Computed values

Calculations on RbBrF4 (I4/mcm) with r2SCAN+U yield a net magnetization of 0.00 μB/atom.
Calculations on EuO (Fm-3m) with hybrid DFT (HSE06) yield a net magnetization of 3.50 μB/atom. In experiments on it, the saturation moment per atom is 3.4 μB (ground state).
With DFT (r2SCAN), we obtain for SrMg5Cu2 (Immm) a net magnetization of 0.00 μB/atom.
With DFT (r2SCAN), we obtain for rhombohedral Zr8C3N4 (R-3m) a net magnetization of 0.00 μB/atom.